Simulation summary

crystal & symmetry & case & method & remark & result \\
\hline
Ra2SrPo3 & P-3m1 & (10-10) surface, 13.1 Å film & HISS & doubtful: the cell's symmetry or starting geometry may have kept it from a lower structure & computed band-gap energy 1.28 eV \\
BaPtZn4 & Pmma & neutral Zn-site vacancy (VZn) (site 2 of 3), periodic cell with 24 atoms & DFT-LDA & - & near-Fermi-level density of states (DOS, window half-width ≈ 0.4 eV) 0.456 states/eV per atom \\
Rb6Te5Se & P31m & - & HSE06 hybrid DFT & - & formation enthalpy -0.97 eV/atom \\
silver lanthanum molybdate & I-4 & - & HSE06 hybrid DFT & - & formation enthalpy -2.23 eV/atom \\
Hf3Cu4Si2 & P-62m & Co-on-Cu substitution (CoCu) (12-fold site), on 1 of 12 sublattice sites & vdW-DF2 & - & near-Fermi-level density of states (DOS, window half-width ≈ 0.4 eV) 0.399 states/eV per atom \\
Mn3SnGe2 & P6/mmm & Al-on-Sn substitution (AlSn), on 1 of 6 sublattice sites & r2SCAN meta-GGA & - & unit cell dimension a 5.261 Å; unit-cell edge length c 4.017 Å; average distance from the dopant site to its 6 nearest neighbors 2.591 Å; volume change per atom -0.634 % \\
Pb4SnSeTe4 & R-3m & (11-20) surface plane, slab thickness = 9.0 Å & PET-OMat-S (machine-learned potential) & - & surface energy 0.19 J/m² \\
SnSiGe2 & Imm2 & (110) surface plane, hydrogen-terminated film, 11.8 Å thick & HSEsol & - & ionization potential (IP) 4.80 eV \\
La5Pb2O12 & C2/m & - & MACE-MPA-0 (machine-learned potential) & - & formation enthalpy -2.74 eV/atom \\
Mg5Bi & R32 & (10-10) surface plane, slab thickness = 9.6 Å & r²SCAN+D3(BJ)-ATM & - & workfunction 3.53 eV \\
Sr2NiTaO6 & I4/m & neutral Ta-on-Sr antisite, 40-atom cell, from the pure elements & r2SCAN meta-GGA & - & energy of formation 0.17 eV \\
SrNb5O8 & P4/m & - & DFT-LDA & - & near-Fermi-level density of states (DOS, window half-width ≈ 0.4 eV) 0.210 states/eV per atom \\